Simulation summary

We ran r2SCAN+rVV10 on a surface Al atom (bonded to 9 Al, and to In of the adsorbate; 0.1 Å above the adsorbate-free surface's top heavy atom; one of 2 alike) beside reacted InMe3 (split into C2H6In (on Al) and CH3 (on Al)) on bare Al(111) (coverage 0.91 per nm²) (remark: other products may be lower) and found that its smallest bonded Al–Al distance is 2.79 angstrom, its Al-Al bond length (max) is 2.92 angstrom and its surface–adsorbate Al–In bond length is 2.87 angstrom.